crystal	case	theory	remark	back-bond scission count per cell
initially bare W(100), after adsorbing 2.5 F per nm²	0.80 nm² cell	r2SCAN+rVV10	r2SCAN+rVV10's magnetism here may be an artefact	0